compound  space group  system  measured  theory  remark  result
As3Li2  C2/m, #12  -  -  LDA  -  hole effective mass m_h* harmonically averaged over directions 0.481 m_e
Mg2Zn3O5  Cm  +1.5% uniaxial strain along [100], other dimensions held  -  LDA  doubtful  hole effective mass m_h* harmonically averaged over directions 0.730 m_e
ordered KCl0.5Br0.5  P4/mmm, #123  at a pressure of 4.5 GPa  -  PBE+D3  -  hole effective mass m_h* harmonically averaged over directions 1.157 m_e
Al2PAs  Cm  -  -  rSCAN  -  hole effective mass m_h* harmonically averaged over directions 0.349 m_e
SrAl2SnO6  I-42m  -  -  PBEsol  -  hole effective mass m_h* harmonically averaged over directions 1.145 m_e
HfZr3O8  Pmmm  on the lattice of HfTi3O8  -  PBE  -  hole effective mass m_h* harmonically averaged over directions 1.892 m_e
cubic O3PbZr  Pm-3m, #221  -  -  PBE  doubtful  hole effective mass m_h* harmonically averaged over directions 1.674 m_e
RbLiTa2O6  Pmm2  +2% uniaxial strain along [100], other dimensions held  -  SCAN  doubtful  hole effective mass m_h* harmonically averaged over directions 1.939 m_e
Al2O6ScY  I-42m, #121  -  -  PBEsol  -  hole effective mass m_h* harmonically averaged over directions 1.059 m_e
Cd3MgTe5Zn  Cm, #8  (001)-plane biaxial strain: +1%  -  PBEsol  -  hole effective mass m_h* harmonically averaged over directions 0.204 m_e; strain energy 0.974 meV atom⁻¹; mean in-plane stress (negative in compression) 0.530 GPa
Pb2TiSnO6  Pmm2  -1.5% biaxial strain in the (001) plane  -  PBEsol  -  hole effective mass m_h* harmonically averaged over directions 0.531 m_e; strain energy 4.112 meV atom⁻¹; mean in-plane stress (negative in compression) -3.045 GPa
ordered W0.5Mo0.5Se2  -  2D slab, uniaxial ε = +2.25% along the shortest lattice translation  -  PBE  -  hole effective mass m_h* harmonically averaged over directions 0.516 m_e; strain energy 5.129 meV atom⁻¹; uniaxial stress (tension positive) 2.246 N/m
GeCSi2O8  P3  at 5 GPa  -  PBE  -  hole effective mass m_h* harmonically averaged over directions 1.910 m_e
Al2LaO6Sb  I-42m, #121  -  -  r2SCAN  -  hole effective mass m_h* harmonically averaged over directions 0.971 m_e
Al4O8Si  C2/m, #12  at a pressure of 1.5 GPa  -  mBJ  doubtful  hole effective mass m_h* harmonically averaged over directions 5.911 m_e
CsRbCl2  P4/mmm  -  -  AM05  doubtful  hole effective mass m_h* harmonically averaged over directions 1.863 m_e
ordered Ge1.5Si1.5N4  Pm, #6  (001)-plane biaxial strain: +1.5%  -  SCAN  -  hole effective mass m_h* harmonically averaged over directions 1.180 m_e
Al4HfTiO10  Amm2  +2.4% biaxial strain in the (001) plane, other dimensions held  -  PBEsol  -  hole effective mass m_h* harmonically averaged over directions 1.077 m_e; strain energy 15.33 meV atom⁻¹; mean in-plane stress (negative in compression) 9.569 GPa
Cd2S3Zn  Imm2, #44  -  -  PBE  -  hole effective mass m_h* harmonically averaged over directions 0.320 m_e
Sr2HfTiO6  C2/m  -  -  LAK  doubtful  hole effective mass m_h* harmonically averaged over directions 1.874 m_e
Cs2Pb2Cl3IBr2  Pmm2  +2% biaxial strain in the (001) plane  -  PBEsol  -  hole effective mass m_h* harmonically averaged over directions 0.191 m_e; strain energy 4.347 meV atom⁻¹; mean in-plane stress (negative in compression) 0.858 GPa
O2Ti  Fm-3m, #225  keeping the ZrO2 lattice  unstrained O2Ti (anatase, I41/amd): hole mass = 0.8 m_e  AM05  -  hole effective mass m_h* harmonically averaged over directions 0.575 m_e
CdMgO6Sn2  R3, #146  +3% [0001] uniaxial strain  -  PBEsol  -  hole effective mass m_h* harmonically averaged over directions 2.129 m_e; strain energy 4.885 meV atom⁻¹; axial stress under uniaxial loading (tensile positive) 4.551 GPa
GaS  R-3m  +1.2% biaxial strain in the (0001) plane  -  PBE+D3(BJ)  -  hole effective mass m_h* harmonically averaged over directions 0.344 m_e; strain energy 2.208 meV atom⁻¹; mean in-plane stress (negative in compression) 1.486 GPa
Ge5P6Si  Cm, #8  +1.2% [100] uniaxial strain  -  LDA  doubtful: the gap is so narrow that the bands may be inverted  hole effective mass m_h* harmonically averaged over directions 0.286 m_e
sinoite (N2OSi2)  -  (100)-plane biaxial strain: +2%  -  WC  -  hole effective mass m_h* harmonically averaged over directions 1.944 m_e
PbH2GeO4  I-42d  at 6 GPa  -  r2SCAN  -  hole effective mass m_h* harmonically averaged over directions 1.784 m_e
AlGaIn2O6  R3, #146  at a pressure of 6 GPa  -  RPBE  -  hole effective mass m_h* harmonically averaged over directions 1.999 m_e
InGa2P3  I-4m2  -3.6% uniaxial strain along [100]  -  rev-vdW-DF2  -  hole effective mass m_h* harmonically averaged over directions 0.154 m_e; strain energy 10.47 meV atom⁻¹; axial stress under uniaxial loading (tensile positive) -4.284 GPa
Li2NbO6Ta  R3, #146  -  -  LDA  -  hole effective mass m_h* harmonically averaged over directions 2.529 m_e
ordered Hg0.25Zn0.75Te  Amm2, #38  -3% [010] uniaxial strain  -  PBEsol  -  hole effective mass m_h* harmonically averaged over directions 0.129 m_e; strain energy 5.101 meV atom⁻¹; axial stress under uniaxial loading (tensile positive) -1.813 GPa
CsGeH6KO6  R3, #146  -  -  PBE  doubtful  hole effective mass m_h* harmonically averaged over directions 4.540 m_e